Calculated properties

When magnesium substituting for zinc (MgZn) in barium zinc silicide (Ba2ZnSi3) (space group Fmmm) (1-in-4 replacement) is calculated with MACE-MPA-0 (machine-learned potential), the energy of substitution is 0.36 eV.

We ran DFT (PBEsol) on the (010) facet of cesium palladium gold oxide (Cs2PdAuO4) (space group Amm2) (t_film = 5.2 Å) and found that its DOS within ~0.2 eV of E_F is 0.722 states/eV per atom.

We ran r2SCAN meta-GGA on the intermetallic Nb4W5(100) surface (space group I4/mmm) (t_film = 19.2 Å) and found that its average nearest-neighbour interatomic distance is 2.723 Å, its slab thickness between the outermost nuclei is 17.58 Å and its shortest nearest-neighbor distance is 2.538 Å.

We ran r2SCAN meta-GGA on an atomically thin sheet of Ge1 Sb1 Te3 (space group P2_1/m) (layer number N = 1) and found that its work function φ is 4.92 eV.

When the (110) facet of sodium lithium antimonide (NaLi2Sb) (space group Fm-3m) (t_film = 21.5 Å) is calculated with DFT (PBEsol), the E_surf is 0.56 J m⁻².

When the (100) facet of titanium indium nitride (Ti3InN) (space group C2/m) (t_film = 4.4 Å) is calculated with HSE06 hybrid DFT, the DOS within ~0.2 eV of E_F is 0.552 states/eV per atom.

We ran DFT (PBEsol) on ordered Cs0.25Li0.75Ta0.25Nb0.75S3 (space group R-3) (remark: doubtful: the cell and its end members may not have kept one structure) and found that its formation energy referenced to the Im-3 phases of CsLi3Ta4S12 and CsLi3Nb4S12 is 0.028 meV/atom.

When the intermetallic HfTaMn2(110) surface (space group P4/mmm) (t_film = 4.3 Å) is calculated with HSE06 hybrid DFT, the DOS within ~0.2 eV of E_F is 0.669 states/eV per atom, the spin polarisation near the Fermi level is -22.42 % and the maximum atom-resolved spin moment is 3.319 Bohr magnetons.

We ran HSEsol on a (110)-oriented film of cesium sodium scandium hydride (Cs2NaScH6) (film thickness ~9 Å) and found that its ionization energy is 5.67 eV.

When a neutral arsenic antisite on the indium site (AsIn) in ordered In0.5Al0.5P0.75As0.25 (space group Fmm2) (32-site supercell, all Δμ = 0 relative to the elemental phases) is calculated with PBEsol+D3(BJ) (remark: doubtful: it includes the strain energy of another functional's geometry), the formation energy is 1.82 eV.

When an atomically thin sheet of ordered WS1.5Te0.5 (space group P2/m) (3 monolayers) is calculated with HSE06+D3 (remark: doubtful), the EA is 3.28 eV.

We ran DFT (PBEsol) on ordered Mg1.5Zn0.5Pt3Si (space group R3m) and found that its density is 12.02 g/cm^3, its average nearest-neighbour interatomic distance is 2.545 Å, its unit cell dimension a is 5.400 Å, its c-axis lattice parameter is 22.41 Å, its Mg–neighbour distance averaged over the 16 closest atoms is 3.047 Å and its Zn–neighbour distance averaged over the 16 closest atoms is 3.035 Å.